When TiTa2CrN4 (space group R3m) is calculated with HSE06, the net spin moment is 0.34 μB per atom.
When SrGeBr6 (space group #225) is calculated with HSE06, the mean atomic volume is 42.0 Å^3/atom.